DFT results

compound  symmetry  case  functional  remark  result
SrSiN2  P21/c, No. 14  free holes  r2SCAN with spin–orbit coupling  -  (PF/τ)_max (300 K) 11 ×10¹⁰ W/(m K² s); (PF/τ)_max (600 K) 29 ×10¹⁰ W/(m K² s); (PF/τ)_max (900 K) 42 ×10¹⁰ W/(m K² s)
InSbSe  Pm, No. 6  CB electrons  HSE06 with spin–orbit coupling  -  highest power factor normalised by the relaxation time at 300 K with a Seebeck coefficient of magnitude no less than 100 microvolts per K 2.6 ×10¹⁰ W/(m K² s); highest power factor normalised by the relaxation time at 600 K with a Seebeck coefficient of magnitude no less than 100 microvolts per K 19 ×10¹⁰ W/(m K² s)
BeAs2  P21/c, No. 14  CB electrons  HSE06 with spin–orbit coupling  -  (PF/τ)_max (300 K) 19 ×10¹⁰ W/(m K² s); (PF/τ)_max (600 K) 38 ×10¹⁰ W/(m K² s); (PF/τ)_max (900 K) 54 ×10¹⁰ W/(m K² s)
Bi2Ti2O7 (bismuth pyrotitanate)  C2/m, No. 12  CB electrons  r2SCAN with spin–orbit coupling  -  highest power factor normalised by the relaxation time at 300 K with a Seebeck coefficient of magnitude no less than 100 microvolts per K 6.3 ×10¹⁰ W/(m K² s)
zinc-blende InAs  F-43m  holes  HSE06 with spin–orbit coupling  -  (PF/τ)_max (300 K) 7.2 ×10¹⁰ W/(m K² s); (PF/τ)_max (600 K) 27 ×10¹⁰ W/(m K² s); (PF/τ)_max (900 K) 54 ×10¹⁰ W/(m K² s)
RbIn3Cr2O8(OH)6  R-3m, No. 166  CB electrons  HSE06 with spin–orbit coupling  The electrons are so heavy that they may hop rather than move in bands, which the calculation assumes  (PF/τ)_max (300 K) 10 ×10¹⁰ W/(m K² s); (PF/τ)_max (600 K) 10 ×10¹⁰ W/(m K² s); (PF/τ)_max (900 K) 8.9 ×10¹⁰ W/(m K² s)
Mg2C3 (dimagnesium tricarbide)  C2/m, No. 12  CB electrons  r2SCAN with spin–orbit coupling  -  (PF/τ)_max (300 K) 10 ×10¹⁰ W/(m K² s); (PF/τ)_max (600 K) 30 ×10¹⁰ W/(m K² s); (PF/τ)_max (900 K) 59 ×10¹⁰ W/(m K² s)
Ag2HgSnSeS3  Cm, No. 8  CB electrons  HSE06 with spin–orbit coupling  -  (PF/τ)_max (300 K) 1.3 ×10¹⁰ W/(m K² s); (PF/τ)_max (600 K) 3.7 ×10¹⁰ W/(m K² s); (PF/τ)_max (900 K) 6.7 ×10¹⁰ W/(m K² s)